DFT results

Crystal & System & Theory & Carbon–niobium bond distance in the defect center [Å] & net integrated spin magnetization [μ_B] \\
\hline
monoclinic hafnia & complex formed by a substitutional C impurity at the O site and a substitutional Nb impurity at the Hf site, charge -1, at a 4-fold site of O, C1 symmetry & r²SCAN & 1.917 & 0 \\